Calculated properties

Mg14NiCrO16 (Pmmm) by r2SCAN+U → hole effective mass along the c axis 0.39 m_0, a-axis hole effective mass 3.8 m_0
ErMoB4 (Pbam) by r2SCAN → nearest-neighbour B–B distance 1.75 Å, minimum Mo–B interatomic distance 2.35 Å, minimum Er–B interatomic distance 2.65 Å
CsAs4O6Br (P6/mmm) by r2SCAN+rVV10 → electric field gradient Vzz at Cs 1.57 ×10²¹ V/m², asymmetry parameter η of the Cs EFG tensor 0.00, Cs NQCC (absolute value) 0.130 MHz, highest zero-field quadrupole resonance frequency of the Cs nuclei 0.028 MHz, electric field gradient Vzz at As -24.9 ×10²¹ V/m², asymmetry parameter η of the As EFG tensor 0.00
Cs3NbPoS3 (R3m) by r2SCAN+rVV10 → ab-plane effective electron mass 1.7 m_0, c-axis electron effective mass 1.0 m_0